tin platinum selenide SnPtSe<sub>4</sub>, 2D slab
functional: PBE0@PBE
theoretical bandgap energy: 2.2 eV

bismuth sulphide (Bi<sub>2</sub>S<sub>3</sub>), 2D slab, +2.4% in-plane biaxial strain
functional: rSCAN
EA: 5.6 eV

elemental tantalum (Ta) in Im-3m, no. 229
functional: GGA-PBEsol
single-crystal elastic constant C44: 81.34 GPa
lab value: C44 = 82.55 GPa (cubic, single crystal, 298 K)

gallium aluminum arsenide GaAl<sub>2</sub>As<sub>3</sub> in P3m1, no. 156
functional: PET-MAD-S 1.6+D3(BJ) (machine-learned potential)
remark: without LO-TO splitting
highest phonon wavenumber at q = 0 (without LO–TO splitting): 384 cm^-1

hafnium tantalum carbide HfTaC<sub>2</sub> in P4/mmm, no. 123, at 20 GPa
functional: GGA-PBE
mean density of states in a window of roughly ±0.2 eV centred on E<sub>F</sub>: 0.259 states/eV per atom

RuMn in Pm-3m
functional: GGA-PBE
net spin moment: 1.5 μ_B/atom

CaWO3 in Pm-3m
functional: AM05
mean density of states in a window of roughly ±0.2 eV centred on E<sub>F</sub>: 0.324 states/eV per atom

CuAu-ordered AlGaN<sub>2</sub>
functional: PBE0@PBE
theoretical minimum vertical band gap: 4.818 eV

CsCuO in I4/mmm
functional: GGA-PBEsol
electron effective mass m*: 0.36 m_0

hafnium molybdenum phosphide HfMoP<sub>2</sub> in Imm2, no. 44
functional: LDA (VWN)
mean density of states in a window of roughly ±0.2 eV centred on E<sub>F</sub>: 0.207 states/eV per atom
Fermi-surface average of v<sub>F</sub>: 2.935 10⁵ m/s

La-V-Zn compound LaVZn<sub>2</sub> in P4/mmm, no. 123, lattice fixed to that of LaMnZn<sub>2</sub>
functional: RPBE
Fermi-surface average of v<sub>F</sub>: 2.518 10⁵ m/s
spin polarization near E<sub>F</sub>: 19.55 %
maximum site-projected spin moment: 1.359 Bohr magnetons

β-Sn in I41/amd
functional: GGA-PBEsol
mean density of states in a window of roughly ±0.2 eV centred on E<sub>F</sub>: 0.468 states/eV per atom
Fermi-surface average of v<sub>F</sub>: 12.94 10⁵ m/s
orientationally averaged unscreened plasma frequency: 9.193 eV
intraband plasma frequency ω<sub>p</sub> (E ∥ ab): 9.483 eV
Drude ħω_p (c-axis component): 8.584 eV
direction-averaged resistivity scaling figure of merit (ρ<sub>0λ</sub>): 8.194 10⁻¹⁶ Ω m²

V-Co compound VCo<sub>2</sub> in P-3m1, no. 164
functional: PET-OMat-S (machine-learned potential)
single-crystal elastic constant C44: 32.47 GPa
ν<sub>H</sub>: 0.418
v<sub>L</sub> (polycrystal): 5.185 km s⁻¹
S-wave velocity of the polycrystalline material: 1.942 km s⁻¹
Θ<sub>D</sub> (elastic): 291.2 K

orthorhombic tridymite (silicon(IV) oxide) in C222<sub>1</sub>, no. 20, -0.75% uniaxial deformation along [100]
functional: HSE06@PBE
theoretical bandgap energy: 7.4 eV
lab value: unstrained SiO2 (quartz, P3121): band gap = 9.0 eV (approximate)

palladium cadmium arsenide Pd<sub>3</sub>Cd<sub>3</sub>As<sub>2</sub> in Pm, no. 6
functional: PET-OMAD-S (machine-learned potential)
remark: doubtful: it relaxed to a cell whose proportions differ from the given one's by over 8%
ΔE<sub>f</sub>: -0.2 eV/atom

Nb-Co-Al compound NbCo<sub>2</sub>Al in P4/mmm, no. 123
functional: GGA-PBE
remark: without LO-TO splitting
highest phonon wavenumber at q = 0 (without LO–TO splitting): 335 cm^-1